H2Se on clean Cu(111) (molecularly adsorbed at 1.14 per nm²) was studied in r2SCAN+rVV10, where its shortest interfacial Se-Cu bond, adsorbate Se to substrate Cu equals 2.48 angstrom and its largest change in Se-H bond length on adsorption equals 0.011 angstrom.